Formula  Space group  Case  Functional  Energy of substitution [eV]
intermetallic Sc₂Ir  Fd3̄m  Hf substituting for Sc (Hf_Sc) (6-fold site), 1/16 substitution  HSE06  -0.3
HfPt9Sn2  P4/mmm  Au substituting for Pt (site 3 of 4), 1 in 36  PET-OMat-S (machine-learned potential)  0.7
MgS₂TeZn₂  Imm2  Cu substituting for Mg (Cu_Mg), 1/5 substitution  r2SCAN  2.3
HfNb₃WC₅ (hafnium niobium tungsten carbide)  R3m  Zr substituting for W (Zr_W), 1/4 substitution  r2SCAN  -2.9